Calculated properties

* SiO₂(101) (α-cristobalite, single SiOH: 4.9 nm⁻²), C atom (bonded to 3 H and C; one of 3 alike) of intact adsorbed Al(OEt)3, coverage = 0.61/nm2: r2SCAN ΔSCF on r2SCAN+rVV10 geometries (remark: not checked against measurements) core-level C 1s binding-energy shift (relative to C bonded to 3 H and C in gaseous Al(OEt)3) -0.42 eV, initial-state part of the C 1s shift (relative to C bonded to 3 H and C in gaseous Al(OEt)3) 0.21 eV, final-state (screening) part of the C 1s shift (relative to C bonded to 3 H and C in gaseous Al(OEt)3) -0.63 eV
* hydroxylated monoclinic HfO2(-111), with 2.3 terminal OH and 2.3 bridging OH per nm², C atom (bonded to 3 H and Al, and to Hf of the surface) of intact adsorbed AlHMe2, coverage 0.76 per nm²: r2SCAN ΔSCF on r2SCAN+rVV10 geometries (remark: not checked against measurements; a bond of the surface opens) core-level C 1s binding-energy shift (relative to C bonded to 3 H and Al in gaseous AlHMe2) -1.41 eV, initial-state part of the C 1s shift (relative to C bonded to 3 H and Al in gaseous AlHMe2) 0.11 eV, final-state (screening) part of the C 1s shift (relative to C bonded to 3 H and Al in gaseous AlHMe2) -1.52 eV